Crystal  Case  Theory  Remark  Isotropic ³¹P hyperfine coupling constant [MHz]  ³¹P anisotropic hyperfine coupling constant b (A∥ = a + 2b) [MHz]
gallium phosphide (GaP)  Si_Ga-V_Ga pair, charge 0, spin 1, about Cs symmetry, nucleus: P with 4 Ga at 2.36 to 2.39 Å, 3.85 Å from the atom with the most spin, mean of 2 alike  PBEsol on HSE06 geometries  the isotropic part lacks core polarization; in a test radical the isotropic part was over 25% off the all-electron value  17.5  7.37